Calculated properties

PBE predicts that Ba6MnBi5 (space group Pmmn, orthorhombic) has a formation energy from the elements of -0.71 eV/atom.
PBEsol gives Mn2AsCl (space group P3m1, trigonal) (remark: not the ground state) a formation energy from the elements of 0.17 eV/atom.